Q: What does LAK on r2SCAN geometries give for a Zn atom (bonded to 4 O; to 5 O without the defect; 2.16 Å from the defect) at an O vacancy holding one H (charge +1; as H on metal; the missing O was bonded to 1 Ga and 2 Zn; nearest metals Ga at 1.7 Å, Zn at 2.2 Å, Zn at 2.3 Å, Ga at 3.2 Å and Ga at 3.4 Å) in amorphous-phase InGaZnO4 (remark: such values missed their lab check; a learned potential made the glass)?
A: The ⁶⁷Zn NQCC (C_Q) is 14.4 MHz.

Task: estimate the HSE06 on r2SCAN geometries result for a Zn atom (bonded to 4 O; 3.76 Å from the defect) at an O vacancy holding one H (charge +1; as H on metal; the missing O was bonded to 3 In and 1 Zn; nearest metals Zn at 2.0 Å, In at 2.1 Å, In at 2.2 Å, In at 2.7 Å and Zn at 2.8 Å) in amorphous In-Zn-O with In:Zn = 1:3 (remark: such values missed their lab check; a learned potential made the glass).
Answer: ⁶⁷Zn NQCC (C_Q) 9.8 MHz

Q: What does LAK on r2SCAN geometries give for a Zn atom (bonded to 4 O; 2.62 Å from the defect) at an O vacancy (charge +2; the missing O was bonded to 1 In, 1 Ga and 2 Zn; nearest metals Zn at 2.4 Å, In at 2.4 Å, Zn at 2.6 Å, Ga at 2.8 Å and Ga at 3.6 Å) in amorphous In-Ga-Zn oxide (In:Ga:Zn = 1:1:2) (remark: such values missed their lab check; a learned potential made the glass; includes a lasting rearrangement of the glass)?
A: The ⁶⁷Zn NQCC (C_Q) is -28.5 MHz.

Q: What does LAK on r2SCAN geometries give for a Zn atom (bonded to 4 O; 3.55 Å from the defect) at an O vacancy (charge +2; the missing O was bonded to 2 In and 2 Zn; nearest metals Zn at 1.8 Å, In at 2.3 Å, Zn at 2.9 Å, In at 2.9 Å and Zn at 3.2 Å) in amorphous oxide with a metal composition of In:Ga:Zn = 2:1:2 (remark: such values missed their lab check; a learned potential made the glass; the sign means little, as η is near 1)?
A: The ⁶⁷Zn NQCC (C_Q) is -15.3 MHz.